Relaxed structures from a DFT study of Zn on Hf's site near the interface of amorphous HfO2 on amorphous InGa3Zn2O8

They can include metastable forms and reference structures, such as a clean host or a free molecule. Learned potentials proposed many of the starting structures, and made any amorphous part.

A periodic cell (Ga30Hf39In10O160Zn21, charge -2), relaxed in HSE06:
260
Lattice="11 0 0 0 11 0 0 0 25.96" pbc="T T T"
O 6.204 8.447 0.033
Ga 0.839 4.866 0.134
O 0.629 1.359 0.386
Ga 1.778 9.379 0.552
O 4.481 5.772 0.742
O 4.285 10.994 0.669
O 0.435 8.133 0.848
O 10.255 5.863 0.911
O 3.4 8.468 0.915
Zn 4.764 1.896 0.981
In 9.756 2.447 1.1
O 7.717 9.972 1.286
O 1.802 5.527 1.625
Zn 7.297 0.856 1.684
O 7.168 5.856 1.706
Zn 7.065 7.979 1.766
In 9.778 9.803 1.823
O 1.034 10.387 1.946
Ga 1.398 1.297 2.136
O 6.219 2.612 2.134
Zn 5.7 4.574 2.072
Ga 4.496 9.771 2.084
O 3.147 2.032 2.175
Ga 0.488 6.778 2.234
O 0.587 3.031 2.394
O 8.991 7.778 2.362
O 9.352 0.858 2.474
O 8.9 3.735 2.541
Ga 8.875 5.622 2.542
In 3.449 6.766 2.451
Zn 2.597 3.855 2.665
O 5.214 8.076 2.85
O 5.777 0.043 2.98
O 1.698 7.847 3.13
O 4.214 4.895 3.342
O 10.588 5.791 3.521
O 3.334 10.164 3.46
Zn 7.559 2.868 3.612
Zn 4.047 1.005 3.692
Ga 1.498 9.656 3.718
Ga 0.153 4.072 3.89
O 10.292 9.633 3.968
O 1.167 0.745 4.077
O 8.199 6.03 4.321
In 10.087 0.777 4.519
O 1.891 4.298 4.534
In 9.052 7.945 4.505
Ga 6.756 10.649 4.464
Ga 5.466 7.853 4.693
O 7.103 8.879 4.664
O 3.489 6.887 4.84
O 8.03 0.961 4.944
O 10.257 2.944 5.026
O 6.581 3.583 5.047
Ga 3.47 5.039 5.134
O 3.677 1.943 5.268
Ga 7.248 5.16 5.599
O 1.613 9.295 5.569
O 5.924 6.42 5.708
O 5.881 0.226 5.967
In 1.911 1.196 6.022
Ga 2.779 8.023 6.081
Zn 5.08 2.876 6.152
O 4.588 8.68 6.288
O 9.758 7.871 6.446
O 10.83 0.319 6.584
Zn 0.022 9.312 6.707
Ga 7.464 1.081 6.792
Ga 10.475 3.375 6.798
O 4.079 4.511 6.797
Ga 4.772 10.345 7.099
O 10.625 5.135 7.181
O 1.096 2.628 7.301
O 8.015 5.101 7.294
Zn 5.695 7.243 7.394
O 3.064 10.976 7.378
O 6.331 2.322 7.533
O 9.13 2.319 7.574
Ga 9.168 6.551 7.599
O 2.115 7.397 7.663
O 8.366 10.705 7.714
Ga 9.901 0.666 8.239
Zn 0.996 5.863 8.209
O 7.439 7.6 8.198
O 0.506 9.719 8.637
O 5.819 10.305 8.577
Ga 4.275 4.633 8.722
In 7.707 3.499 8.814
Ga 7.515 9.375 8.824
O 4.611 6.667 8.864
Ga 2.259 10.305 8.902
Zn 1.911 2.558 8.965
O 3.867 2.83 9.132
Zn 5.536 1.478 9.186
O 10.279 6.779 9.165
Ga 2.922 7.379 9.399
O 6.046 4.624 9.473
O 2.487 5.425 9.497
O 3.523 9.157 9.582
O 7.385 1.646 9.772
O 1.998 0.728 9.977
Ga 10.808 8.6 9.968
O 9.029 9.159 9.987
O 10.029 0.99 10.07
In 6.374 6.599 10.156
O 8.97 4.021 10.487
O 6.522 8.817 10.497
Ga 9.659 5.748 10.64
O 1.424 7.735 10.559
O 1.391 3.138 10.728
Ga 4.934 9.852 10.681
O 4.87 0.674 10.779
Ga 8.355 0.894 11.066
O 8.224 6.72 11.106
Zn 0.567 0.268 11.172
In 3.363 1.994 11.233
Ga 2.02 4.895 11.298
O 0.162 5.262 11.549
Ga 8.104 8.66 11.632
O 3.628 4.019 11.722
In 10.599 3.05 11.838
O 5.16 6.628 11.843
O 0.083 9.462 11.79
O 8.281 10.461 12.216
Zn 7.867 3.862 12.425
O 4.599 9.371 12.404
Ga 1.088 7.945 12.477
O 7.891 1.912 12.556
Ga 4.801 5.051 12.595
O 10.919 1.213 12.764
O 2.117 6.256 12.795
O 2.791 0.878 12.871
O 6.227 4.149 13.235
Zn 5.738 8.017 13.186
O 9.528 4.219 13.287
O 10.561 7.238 13.327
O 7.642 8.072 13.308
Zn 10.021 10.41 13.349
O 1.145 3.481 13.496
Zn 3.425 10.141 13.616
Hf 0.187 5.334 13.785
O 2.047 8.599 13.998
Hf 1.553 1.655 14.226
Hf 7.304 0.958 14.256
O 4.167 5.263 14.377
Zn 8.871 7.247 14.545
Hf 3.09 6.957 14.712
O 5.653 2.05 14.947
O 4.882 7.928 14.94
O 0.321 10.705 14.901
O 8.708 10.714 14.899
Hf 5.497 4.048 15.234
O 5.912 10.593 15.241
O 8.449 2.217 15.342
O 1.564 5.71 15.315
O 2.97 10.729 15.437
O 3.034 2.46 15.547
O 9.95 5.694 15.472
Zn 8.758 4.128 15.82
O 6.995 5.192 15.757
O 0.534 1.931 15.954
Hf 9.841 0.888 16.118
O 7.929 7.908 16.14
Hf 4.502 0.863 16.215
Hf 1.358 9.468 16.181
Hf 6.121 8.855 16.384
O 2.655 7.806 16.554
O 10.858 7.972 16.664
Hf 0.447 5.994 16.961
O 10.963 3.976 17.115
Hf 1.812 2.94 17.215
O 5.203 4.057 17.224
O 10.199 10.346 17.461
O 5.936 1.256 17.644
O 5.436 7.29 17.607
Hf 9.079 8.502 17.724
O 4.803 9.852 17.72
O 8.337 4.272 17.778
Hf 6.787 5.616 17.836
O 9.427 1.743 17.929
O 7.43 9.726 17.88
O 2.076 10.076 17.901
O 3.459 1.819 17.951
O 2.117 4.873 17.95
Hf 3.616 8.15 18.382
O 1.025 1.718 18.677
O 8.2 6.873 18.692
Hf 9.927 3.607 18.826
Hf 5.237 2.83 18.859
O 10.701 5.786 18.898
O 1.654 7.581 19.053
Hf 6.43 10.998 19.215
Hf 10.109 0.379 19.253
Hf 2.66 0.455 19.356
O 10.089 8.471 19.546
O 6.116 4.704 19.553
O 3.811 6.441 19.62
O 6.905 2.087 19.837
Hf 1.746 5.653 19.84
O 4.632 0.947 20.023
O 3.328 9.45 20.072
O 8.36 10.799 20.103
O 0.785 10.756 20.246
O 0.719 3.92 20.282
O 8.875 4.529 20.339
O 9.867 2.043 20.439
Hf 9.424 6.509 20.432
O 4.129 3.45 20.459
Hf 0.905 8.755 20.528
O 6.128 9.762 20.892
O 2.367 1.566 21.163
Hf 4.685 5.356 21.158
Hf 7.51 3.348 21.268
O 0.348 6.8 21.283
O 8.026 7.697 21.337
Hf 0.569 2.32 21.44
O 2.614 5.617 21.702
Hf 8.067 9.644 21.787
Hf 4.373 9.07 21.851
O 10.211 9.464 21.944
Hf 4.186 2.02 22.014
O 5.247 7.205 22.004
O 6.566 4.957 22.052
O 2.277 8.445 22.12
O 6.183 2.188 22.534
O 4.254 10.976 22.548
O 9.076 5.764 22.558
O 8.642 2.823 22.892
O 4.179 3.99 22.91
Hf 7.187 6.719 22.966
Hf 1.616 6.779 23.04
O 0.466 3.455 23.091
O 0.399 0.941 23.228
O 7.067 8.777 23.443
O 8.63 10.763 23.483
Hf 10.625 10.171 23.724
Hf 9.671 4.323 23.791
O 3.158 1.714 24.035
O 0.341 8.236 23.97
O 4.222 8.933 24.02
Hf 7.089 2.255 24.405
O 3.065 6.367 24.404
O 0.271 5.804 24.473
O 5.753 6 24.488
Hf 1.254 2.167 24.644
Hf 3.923 10.867 24.567
O 6.082 0.349 24.727
Hf 4.112 4.506 24.776
O 8.36 6.837 24.795
O 8.018 4.02 24.981
O 1.923 10.333 24.976
Hf 7.473 9.942 25.117
O 5.408 3.047 25.413
O 2.3 3.832 25.447
Hf 10.17 7.378 25.364
Hf 4.583 7.475 25.362
O 10.652 3.5 25.501
O 9.591 9.455 25.483
Zn 7.222 5.551 25.79
O 8.217 1.388 25.898

A periodic cell (Ga60Hf79In20O320Zn41), relaxed in HSE06:
520
Lattice="11 11 0 -11 11 0 0 0 25.96" pbc="T T T"
O -4.725 8.365 0.026
Ga 0.841 15.835 0.149
Ga 0.851 4.861 0.185
O 0.616 1.339 0.393
O 0.608 12.32 0.399
Ga -9.213 9.325 0.55
Ga 1.82 9.347 0.571
O 4.502 5.752 0.713
O -6.737 10.982 0.669
O 4.327 10.979 0.662
O 4.499 16.739 0.727
O 0.559 18.975 0.735
O 0.598 7.995 0.766
O -7.563 8.45 0.906
O 3.475 8.462 0.914
O -0.775 16.829 0.901
O -0.746 5.842 0.953
Zn -6.265 12.888 1
Zn 4.747 12.893 0.991
In -1.269 2.439 1.109
In -1.275 13.426 1.101
O -3.326 9.951 1.344
O 7.672 9.965 1.292
O 1.799 16.485 1.643
O 1.822 5.496 1.675
O -3.815 5.867 1.722
Zn -3.742 11.848 1.729
Zn 7.263 11.853 1.695
O -3.806 16.857 1.661
Zn -3.918 7.965 1.81
Zn 7.069 7.961 1.799
In 9.735 9.82 1.846
In -1.245 9.838 1.862
O -10.029 10.328 1.917
O 1 10.336 1.946
Ga -6.518 9.764 2.092
Ga 4.506 9.776 2.108
Ga -9.622 12.278 2.139
Ga 1.377 12.274 2.147
O -4.8 13.612 2.142
O 6.204 13.616 2.139
Zn -5.287 15.578 2.075
Zn 5.702 15.581 2.083
O -7.873 13.017 2.188
O 3.13 13.011 2.176
Ga 0.48 17.752 2.221
Ga 0.501 6.766 2.26
O -1.934 7.805 2.345
O -1.97 18.797 2.339
O 0.57 3.014 2.406
In 3.459 6.77 2.445
O 0.57 14.009 2.398
In 3.438 17.758 2.444
Ga -2.099 5.597 2.54
O -1.671 11.862 2.497
O 9.314 11.858 2.481
O -2.13 14.704 2.543
Ga -2.125 16.581 2.532
O -2.122 3.716 2.553
Zn 2.619 3.84 2.699
Zn 2.603 14.835 2.677
O -5.795 8.073 2.852
O 5.227 8.075 2.868
O -5.255 11.044 3.003
O 5.767 11.051 3.011
O 1.704 7.847 3.144
O 1.677 18.835 3.114
O 4.228 4.924 3.354
O -7.706 10.158 3.439
O 4.214 15.904 3.35
O -0.405 5.776 3.548
O 3.316 10.171 3.455
O -0.426 16.772 3.513
Zn -3.464 13.854 3.637
Zn 7.534 13.861 3.623
Ga -9.535 9.639 3.709
Ga 1.489 9.649 3.742
Zn -6.98 11.99 3.709
Zn 4.032 12.008 3.706
Ga 0.176 4.062 3.903
Ga 0.162 15.061 3.888
O -0.709 9.657 4.013
O -0.726 20.639 3.986
O -9.847 11.733 4.059
O 1.161 11.743 4.08
O -2.808 6.065 4.29
O -2.831 17.038 4.291
In -1.936 7.962 4.502
Ga 6.745 10.644 4.49
Ga -4.252 10.659 4.476
In -0.919 11.803 4.542
In 10.077 11.788 4.508
O 1.895 15.284 4.544
In -1.955 18.939 4.495
O 1.91 4.284 4.561
Ga -5.544 7.876 4.689
Ga 5.449 7.856 4.724
O -3.895 8.889 4.653
O 7.096 8.877 4.679
O 3.495 6.917 4.875
O -2.985 11.987 4.947
O 3.469 17.895 4.854
O -0.729 2.946 5.049
O 8.024 11.96 4.958
O -0.753 13.97 5.043
O -4.434 14.592 5.068
O 6.601 14.585 5.088
Ga 3.464 16.05 5.141
Ga 3.472 5.07 5.154
O -7.335 12.933 5.285
O 3.688 12.951 5.284
Ga -3.766 5.202 5.555
O 1.619 9.304 5.597
Ga -3.762 16.174 5.593
O 1.603 20.299 5.561
O -5.087 6.449 5.708
O 5.92 6.43 5.742
O -5.125 11.242 5.977
O 5.892 11.224 6.009
In -9.108 12.21 6.022
In 1.909 12.223 6.027
Ga 2.776 8.032 6.136
Ga 2.776 19.043 6.087
Zn -5.951 13.901 6.164
Zn 5.083 13.889 6.171
O -6.418 8.706 6.287
O 4.59 8.69 6.35
O -1.256 18.88 6.443
O -1.241 7.895 6.451
O -0.189 0.308 6.551
O -0.174 11.355 6.6
Zn 0.015 9.347 6.712
Zn 0.019 20.304 6.685
Ga -0.525 3.377 6.818
O 4.054 4.53 6.83
Ga -3.556 12.121 6.787
Ga 7.472 12.087 6.79
Ga -0.531 14.415 6.81
O 4.096 15.534 6.808
Ga -6.253 10.376 7.099
Ga 4.769 10.363 7.144
O -0.406 5.125 7.275
O -3.007 5.183 7.259
O 1.097 13.673 7.29
O -3.011 16.138 7.302
O -0.412 16.166 7.265
O 1.055 2.585 7.354
Zn 5.683 7.228 7.436
Zn -5.291 7.292 7.387
O -7.971 10.979 7.381
O 3.065 11.012 7.396
O -4.694 13.35 7.548
O -1.886 2.311 7.589
Ga -1.819 6.595 7.611
O 6.351 13.324 7.576
O -1.883 13.364 7.585
Ga -1.863 17.591 7.616
O 2.097 7.395 7.711
O -2.65 10.759 7.733
O 2.083 18.475 7.688
O 8.335 10.75 7.81
O 7.442 7.632 8.22
O -3.566 7.655 8.236
Ga 9.949 11.631 8.211
Ga -1.108 11.715 8.245
Zn 0.972 16.941 8.224
Zn 0.981 5.864 8.277
O -5.209 10.347 8.583
O 5.813 10.377 8.641
In -3.277 3.61 8.682
O 0.489 9.764 8.655
Ga 4.285 15.705 8.725
O 0.428 20.819 8.664
Ga 4.242 4.657 8.763
Ga -3.496 9.443 8.841
In -3.308 14.549 8.804
O -6.392 6.705 8.856
O 4.576 6.662 8.908
Ga 7.483 9.386 8.862
Ga -8.776 10.347 8.914
Ga 2.246 10.338 8.909
Zn 1.823 2.649 9.045
Zn 1.894 13.62 8.957
O 3.854 13.914 9.149
O -0.74 6.851 9.196
Zn -5.459 12.491 9.18
Zn 5.497 12.576 9.205
O -7.197 13.869 9.174
O -0.758 17.893 9.197
Ga 2.916 18.431 9.408
Ga 2.888 7.386 9.456
O -4.972 15.636 9.518
O 6.067 15.679 9.529
O 2.464 16.509 9.521
O 2.421 5.441 9.61
O -7.504 9.203 9.597
O 3.497 9.177 9.594
O -3.632 12.733 9.807
Ga -0.214 8.662 9.988
O -1.98 9.276 10.038
O -8.999 11.772 10.002
O 1.991 11.788 9.96
O 9.943 11.98 10.045
Ga -0.235 19.69 10.015
O 8.981 9.282 10.132
O -0.983 12.06 10.079
O 7.21 13.071 10.108
In 6.339 6.602 10.211
In -4.608 6.69 10.15
O -2.087 4.141 10.45
O 6.466 8.793 10.485
O -4.484 8.899 10.513
O -2.042 15.109 10.522
O 1.387 7.798 10.607
O 1.392 18.835 10.584
Ga -1.383 5.843 10.669
Ga -6.084 9.896 10.681
Ga 4.921 9.898 10.661
O 1.345 14.195 10.722
Ga -1.361 16.854 10.661
O 1.203 3.14 10.803
O -6.1 11.712 10.794
O 4.842 11.724 10.778
Ga 8.339 11.934 11.009
O -2.786 6.847 11.146
Ga -2.641 11.981 11.079
Zn -10.469 11.447 11.16
Zn 0.557 11.351 11.153
In -7.61 13.009 11.219
In 3.334 13.038 11.219
O -2.814 17.776 11.168
Ga 1.991 15.933 11.29
Ga 1.917 4.815 11.424
Zn 7.312 14.488 11.594
O 0.135 16.332 11.581
O 0.026 5.299 11.693
Ga -2.919 8.775 11.656
Ga 7.989 8.776 11.677
O 3.586 15.056 11.736
O 3.606 4.02 11.767
O -5.85 6.703 11.824
O 0.096 9.56 11.827
O 0.116 20.596 11.844
O 5.127 6.651 11.904
In -0.44 14.124 11.859
In -0.651 3.13 12.051
O 7.731 10.67 12.193
O -2.784 10.591 12.287
Zn -3.122 14.968 12.303
O -6.429 9.404 12.4
O 4.613 9.396 12.388
Ga 1.13 8.051 12.496
O 8.411 13.082 12.508
Ga 4.807 16.103 12.519
Ga 1.162 19.025 12.481
Ga 4.79 5.054 12.625
O -2.992 13.04 12.576
O 2.121 6.325 12.838
O -0.072 12.289 12.774
O 2.146 17.303 12.802
O 0.046 1.282 12.852
O 2.773 11.898 12.851
O -8.107 11.986 12.955
O 6.255 15.104 12.992
Zn -5.263 8.076 13.18
Zn 5.737 8.051 13.2
O -3.369 8.205 13.336
O -4.672 15.31 13.252
O -0.375 18.361 13.345
O 1.298 3.716 13.393
O -0.406 7.393 13.392
O 7.654 8.198 13.357
Zn -0.906 10.453 13.357
O -1.484 15.329 13.378
Zn 10.381 10.399 13.46
O 1.129 14.564 13.48
Zn 3.469 10.202 13.581
Zn -7.509 10.229 13.651
O -1.287 4.202 13.798
Hf 0.255 16.447 13.789
Hf 0.257 5.525 13.862
O 2.116 8.642 14.038
O 2.125 19.621 14.034
Hf 1.629 1.946 14.135
Hf 7.439 11.813 14.065
Hf -3.581 11.923 14.216
Hf 1.556 12.741 14.166
O 4.326 16.298 14.348
O 4.254 5.259 14.447
Zn -2.087 7.458 14.538
Zn -2.036 18.4 14.538
Hf 3.164 6.957 14.719
O 8.911 10.683 14.733
O 5.775 13.008 14.71
Hf 3.185 17.955 14.71
O -2.169 10.71 14.908
O 0.431 10.767 14.909
O -5.261 13.09 14.874
O -6.071 7.974 14.957
O 4.926 7.953 14.972
Hf 5.667 14.994 15.048
O -10.53 10.715 15.073
Hf -5.327 15.059 15.231
O 6.105 10.61 15.255
O -4.974 10.65 15.312
O 8.507 13.138 15.32
O -2.456 13.201 15.345
O 1.661 16.692 15.317
O 1.635 5.731 15.374
O 3.188 10.704 15.446
O 3.153 13.508 15.411
Zn -2.031 15.141 15.363
O -7.786 10.631 15.533
O -0.95 16.827 15.478
O -3.736 5.048 15.586
O -0.967 5.964 15.597
O -7.934 13.494 15.553
O 0.484 2.105 15.817
Hf -1.923 4.11 15.777
O 0.649 12.95 15.957
O -3.729 15.998 15.964
Hf 1.502 9.519 16.107
Hf 9.946 11.838 16.106
Hf 4.617 11.975 16.098
O -3.045 18.933 16.135
O -3.087 7.905 16.159
Hf -9.447 9.445 16.177
Hf -1.064 11.909 16.155
Hf -6.432 11.979 16.185
Hf -4.859 8.891 16.429
Hf 6.159 8.885 16.413
O 2.677 7.767 16.584
O 2.728 18.725 16.593
O -0.045 8.13 16.675
O -0.062 19.043 16.69
O -0.081 4.113 17.017
O 0.01 15.033 17.005
O 5.367 14.96 17.036
Hf 0.55 17.081 16.962
Hf 0.617 6.219 17.053
Hf 1.958 14.054 17.087
Hf 1.817 2.996 17.19
O -5.762 15.019 17.184
O -0.882 10.399 17.522
O 10.094 10.385 17.528
O -5.542 7.228 17.564
O 5.436 7.231 17.594
O 5.968 12.22 17.612
O -2.587 4.298 17.698
Hf -1.894 8.53 17.717
O -5.081 12.253 17.686
Hf -1.878 19.512 17.724
Hf -4.181 5.655 17.787
O 2.106 10.187 17.845
O 3.516 12.862 17.846
O -1.5 1.844 17.877
O -3.534 9.731 17.926
O 7.455 9.695 17.914
O -6.093 9.763 17.93
O 4.891 9.761 17.858
O -8.881 10.107 17.913
O -7.556 12.856 17.943
Hf -4.282 16.685 17.869
O 2.111 4.865 18.014
O -1.477 12.776 17.974
O 2.171 15.899 17.982
Hf -7.349 8.117 18.445
Hf 3.618 8.149 18.424
O -2.633 15.23 18.418
O 0.995 1.819 18.627
O -2.783 6.874 18.671
O 1.112 13.044 18.657
O -2.777 17.853 18.651
Hf 5.294 13.844 18.798
Hf -0.652 14.5 18.831
Hf -0.977 3.669 18.876
O -0.29 5.795 18.89
Hf -5.777 13.86 18.89
O -0.23 16.718 18.872
O 1.598 7.579 18.974
O 1.658 18.573 19.051
Hf -4.667 10.944 19.245
Hf 6.396 10.947 19.216
Hf -1.046 11.336 19.333
Hf 10.047 11.463 19.261
Hf 2.643 11.559 19.297
Hf -8.377 11.503 19.362
O 6.051 15.786 19.399
O -0.919 8.524 19.543
O -5.065 15.838 19.493
O -0.896 19.386 19.551
O 3.75 6.52 19.692
O 3.827 17.473 19.665
O 6.913 13.095 19.811
O -2.354 15.47 19.817
Hf 1.719 5.677 19.905
O -4.142 13.15 19.901
Hf 1.78 16.673 19.885
O -6.418 11.949 20.043
O 4.615 11.935 19.97
O -7.759 9.457 20.117
O 3.217 9.471 20.075
O 0.749 10.838 20.143
O 8.353 10.796 20.13
O -2.184 4.547 20.234
O -10.27 10.785 20.178
O -2.758 10.834 20.19
O 0.672 3.948 20.33
Hf -1.521 17.477 20.337
Hf -1.58 6.517 20.427
O 4.19 14.435 20.42
O 0.686 14.963 20.416
O -1.195 2.12 20.477
Hf 0.93 8.813 20.508
O -1.125 13.064 20.502
O -6.923 14.444 20.465
Hf 0.929 19.779 20.543
O 6.139 9.711 20.921
O -4.915 9.73 20.961
Hf 4.648 5.321 21.171
O -8.694 12.605 21.18
O 2.373 12.599 21.153
Hf 4.73 16.325 21.156
O 0.366 6.848 21.251
O -2.974 7.689 21.33
Hf 7.629 14.253 21.294
O 0.369 17.788 21.272
Hf -3.387 14.258 21.387
O -2.859 18.619 21.368
Hf 0.515 2.345 21.539
Hf 0.571 13.28 21.552
O 2.582 5.598 21.743
O 2.651 16.598 21.72
Hf -2.968 9.616 21.844
Hf 8.111 9.595 21.809
Hf -6.665 9.04 21.887
Hf 4.345 9.065 21.85
O -0.783 9.541 21.909
O -0.738 20.479 21.937
O -4.378 4.896 21.964
O -5.729 7.17 22.024
O 5.276 7.177 22
Hf -6.839 13.008 22.031
Hf 4.217 13.013 21.994
O -4.462 15.866 21.985
O 2.265 8.456 22.134
O -1.939 16.245 22.092
O 2.259 19.428 22.152
O -1.888 5.7 22.444
O -6.803 10.961 22.549
O 4.232 10.963 22.518
O 6.23 13.147 22.507
O -4.802 13.177 22.535
Hf -3.786 6.653 22.942
O -6.825 14.971 22.916
O 4.225 14.967 22.887
Hf -3.845 17.627 22.861
O -2.311 2.828 22.965
O -2.34 13.704 23.025
O 0.442 3.494 23.148
Hf 1.606 6.786 23.072
Hf 1.627 17.738 23.058
O 0.382 0.947 23.248
O 0.43 11.906 23.243
O 0.458 14.432 23.159
O -3.827 8.678 23.519
O 7.202 8.655 23.478
O -2.376 10.731 23.529
O 8.657 10.721 23.488
Hf -0.395 10.158 23.739
Hf -0.345 21.145 23.747
Hf -1.377 4.416 23.898
O 0.267 8.218 23.933
Hf -1.389 15.354 23.855
O 0.303 19.182 23.94
O -6.753 8.917 24.03
O 4.292 8.927 24.002
O -7.872 12.702 24.043
O 3.164 12.705 24.023
O 3.101 6.382 24.385
Hf -3.926 13.173 24.447
Hf 7.097 13.209 24.414
O 3.094 17.345 24.398
O 0.304 5.808 24.515
O -5.216 5.952 24.468
O 5.797 5.963 24.455
O 0.293 16.76 24.462
O -2.407 17.366 24.451
Hf -7.114 10.851 24.575
Hf 3.931 10.864 24.561
Hf 1.232 2.191 24.672
O -2.506 6.532 24.711
O -4.954 11.288 24.708
O 6.081 11.303 24.677
Hf 1.259 13.156 24.68
Hf 4.113 4.486 24.795
Hf 4.125 15.471 24.77
O -9.116 10.273 24.957
O 1.958 10.296 24.989
O -3.003 3.939 25.065
Hf 7.478 9.927 25.127
O -2.992 14.892 25.084
Hf -3.533 9.937 25.183
Hf 4.634 7.458 25.349
Hf -0.826 18.332 25.348
Hf -6.379 7.443 25.359
Hf -0.819 7.371 25.406
O -5.621 14.004 25.415
O 5.4 13.998 25.4
O -0.349 3.509 25.544
O 2.305 3.832 25.469
O -1.415 9.404 25.543
O -0.353 14.473 25.521
O 2.312 14.81 25.459
O -1.429 20.356 25.495
Zn -3.805 5.503 25.819
Zn -3.771 16.494 25.756
O 6.336 8.322 25.941
O -2.813 12.257 25.919
O 8.212 12.306 25.891
